InGaZnO₄ (amorphous, low density, 5.53 g/cm³), O atom (neighbours Ga at 1.83 Å (which has 4 O), Zn at 1.91 Å (4 O), Zn at 1.97 Å (4 O); 2.53 Å from the defect) at an O vacancy (charge 0; the missing O was bonded to 2 In and 2 Zn; nearest metals In at 1.6 Å, In at 1.9 Å, Zn at 2.4 Å, Zn at 3.1 Å and Ga at 3.6 Å); LAK on r²SCAN geometries (remark: such values missed their lab check; a learned potential made the glass); ¹⁷O quadrupole coupling constant (C_Q) 4.36 MHz; electric field gradient asymmetry parameter 0.24